Calculated properties

DFT (r2SCAN) run on low-density amorphous InGaZnO₄ (5.24 g/cm³), O atom (bonded to 1 In and 2 Ga; 3.14 Å from the defect) at interstitial H (charge +1; as a hydroxyl; nearest metals In at 2.6 Å, In at 2.7 Å, Ga at 3.0 Å, Ga at 3.1 Å and Zn at 3.1 Å) (remark: such values missed their lab check; a learned potential made the glass) finished: ¹⁷O C_Q = 4.89 MHz, quadrupolar asymmetry = 0.38